According to LAK, ZrTiPt2Si2 in P-4m2 (-1.5% biaxial strain in the (001) plane) has a strain energy of 5.874 meV atom⁻¹ and a half-trace of the in-plane stress tensor (compression negative) of -3.515 GPa.
According to PBEsol, MgIn2SnO6 in R3 (-0.5% uniaxial strain along [1-100]) has a strain energy of 0.188 meV atom⁻¹ and a uniaxial tensile stress (negative in compression) of -1.004 GPa.
At the r2SCAN level, rhombohedral YScIn2N4 in R-3m, #166 (-0.8% [0001] uniaxial strain) shows a strain energy of 0.867 meV atom⁻¹ and a uniaxial tensile stress (negative in compression) of -2.444 GPa.
According to SevenNet-0 (machine-learned potential), hcp Au in P6_3/mmc, #194 (+1% [11-20] uniaxial strain) has a strain energy of 0.154 meV atom⁻¹ and a uniaxial tensile stress (negative in compression) of 0.260 GPa.
At the SevenNet-l3i5 (machine-learned potential) level, tetragonal Y2BiO2 in I4/mmm, #139 ((100) biaxial strain, ε_∥ = +2.4%, ε_⊥ = 0) shows a strain energy of 11.07 meV atom⁻¹ and a half-trace of the in-plane stress tensor (compression negative) of 3.422 GPa.
According to PBEsol, rhombohedral Hg3ZnSTe3 in R3m, #160 ((11-20) biaxial strain, ε_∥ = +2.4%, ε_⊥ = 0) has a strain energy of 10.61 meV atom⁻¹ and a half-trace of the in-plane stress tensor (compression negative) of 2.229 GPa.
According to r2SCAN, trigonal SrRu2O6 in P-31m, #162 (biaxially strained by -0.8% in the (10-10) plane) has a strain energy of 0.601 meV atom⁻¹ and a half-trace of the in-plane stress tensor (compression negative) of -0.968 GPa.
At the PET-OMAD-S+D3(BJ) (machine-learned potential) level, hexagonal GaBNAs in P-6m2, #187 ((0001) biaxial strain, ε_∥ = -3%, ε_⊥ = 0) (remark: doubtful: it relaxed to a cell whose proportions differ from the given one's by over 8%) shows a strain energy of 49.86 meV atom⁻¹ and a half-trace of the in-plane stress tensor (compression negative) of -19.24 GPa.
According to LDA, double perovskite MgLa2GeO6 (+1% [11-20] uniaxial strain) (remark: doubtful: the cells may differ in a second way, such as a distortion that only some of them made, so their differences needn't come from the stated change) has a strain energy of 0.322 meV atom⁻¹.
At the PBEsol level, hexagonal Mg5ZnO6 in P-6m2, #187 (biaxially strained by +2% in the (11-20) plane) shows a strain energy of 4.811 meV atom⁻¹ and a half-trace of the in-plane stress tensor (compression negative) of 3.659 GPa.
At the GFN1-xTB (tight binding) level, tetragonal Ga2AlPAs2 in I-4m2, #119 (biaxially strained by +1.6% in the (001) plane) shows a strain energy of 3.056 meV atom⁻¹ and a half-trace of the in-plane stress tensor (compression negative) of 1.281 GPa.
According to PBEsol+D3, zinc-blende AlP ([110] axis strained by +2%, remaining dimensions unchanged) has a strain energy of 3.827 meV atom⁻¹ and a uniaxial tensile stress (negative in compression) of 3.062 GPa.
At the mBEEF level, orthorhombic Al2PAs in Pmc2_1, #26 (+1.5% [100] uniaxial strain) shows a strain energy of 1.998 meV atom⁻¹ and a uniaxial tensile stress (negative in compression) of 1.955 GPa.
According to HSE06, NiCuSn4 in P4/mmm (+3.6% shear strain between [110] and [001]) (remark: doubtful) has a strain energy of 1.950 meV atom⁻¹.
According to PET-MAD-S 1.6 (machine-learned potential), rhombohedral Li4RaSb2 in R-3m, #166 ((0001) biaxial strain, ε_∥ = +1%, ε_⊥ = 0) has a strain energy of 1.151 meV atom⁻¹ and a half-trace of the in-plane stress tensor (compression negative) of 0.696 GPa.
According to r²SCAN+D3(BJ), trigonal TiSnS4 in P3m1, #156 (biaxially strained by -1% in the (0001) plane) has a strain energy of 2.364 meV atom⁻¹ and a half-trace of the in-plane stress tensor (compression negative) of -1.807 GPa.